Calculated properties

1. ZrTiMoPd (1 1 0) (space group F4̄3m, #216), 4.5 Å slab: r2SCAN work function 4.0 eV
2. Rb₂CuTaS₄ (1 0 0) (space group Fddd, #70), 4.1 Å slab: PBEsol work function 3.5 eV
3. Ti₄Nb₃ (1 1 0) (space group I4/mmm, #139), 11.5 Å slab: HISS work function 4.6 eV
4. LaAgCu, (110) film, approximately 8 Å thick, indexed in the ordered unit cell, with Lu on the outermost La sites: BEEF-vdW work function 3.2 eV
5. Pd₇Cu₅ (1 0 0) (space group C2/m, #12), 10.8 Å slab: HSE12s work function 4.8 eV
6. AuZn₅ (0 0 1) (space group P2₁/m, #11), 11.3 Å slab: HSEsol work function 4.6 eV
7. ScPd₂Ga (101̄0) (space group P6₃/mmc, #194), 7.4 Å slab: optB88-vdW work function 4.0 eV
8. ZrGa₂Al (1 0 0) (space group I4̄m2, #119), 7.7 Å slab: r2SCAN work function 4.3 eV